Computed values

compound	space group	case	theory	remark	result
MnCu2TeO6	R3	neutral Mn antisite on the Te site, 40-atom cell, from the pure elements	PBEsol	doubtful	ΔEf -2.01 eV
NbTeBr3	P2/c	neutral Br vacancy (site 1 of 3), 40-atom cell	r2SCAN	-	total spin magnetic moment of the cell 1 μ_B; largest on-site spin moment 0.637 μ_B
Zr2NiS4 (zirconium nickel sulfide)	Cm	-	HSE06	-	theoretical minimum direct band gap 0.801 eV
NbMn4P2 (niobium manganese phosphide)	P42/mnm	(001) facet, 3.6 Å film	r2SCAN+rVV10	doubtful: it includes the strain energy of another functional's geometry	surface energy σ 2.98 J m⁻²
BaPd8P2 (barium palladium phosphide)	C2/m	(001) facet, 7.5 Å film	r2SCAN	-	density of states within about 0.2 eV of the Fermi energy 0.419 states/eV per atom
Ba2Ag	Pnma	-	HSE06	doubtful: it includes the strain energy of another functional's geometry	formation energy per atom -0.17 eV atom⁻¹
Hf2Zr4FeSn2 intermetallic	Amm2	-	PBEsol	-	formation energy per atom -0.41 eV atom⁻¹
Ta2NiPd11Al2 intermetallic	I4/mmm	-	PET-OMat-S (machine-learned potential)	-	V/N 14.9 Å³ per atom
Na2AgAsS4	I-4	(100) surface, 10.5 Å film	HSE06	-	ionisation energy 6.30 eV
MgLa2Al	Fm-3m	-	r2SCAN+SOC	-	theoretical energy band gap 0.00 eV
K2Au2ZrTe4 (potassium gold zirconium telluride)	C222	-	SCAN+rVV10	-	hole effective mass (harmonic mean over directions) 0.645 m_0
AsP5	-	Sb substituting for P (site 2 of 5) in a sheet, 1 in 25	PBEsol	doubtful	EA 4.19 eV
Ta2Nb intermetallic	I4/mmm	(100) facet, 9.8 Å film	r2SCAN	-	density of states within about 0.2 eV of the Fermi energy 0.789 states/eV per atom
Rh2CuAl intermetallic	Fm-3m	-	HSE06	-	density of states within about 0.4 eV of the Fermi energy 0.547 states/eV per atom
Ga2O3 (gallium oxide)	P63/mmc	Ge-on-Ga substitution (6-fold site), 1 in 16	r2SCAN	-	unit-cell edge length a 3.161 angstrom; length of lattice vector c 12.01 angstrom; mean distance between the dopant and its 6 nearest neighbours 1.997 angstrom; relative change in mean atomic volume 1.200 %
double perovskite CaHe2ZrF6	-	(110) facet, 12.1 Å film	HSE06	-	EA 2.31 eV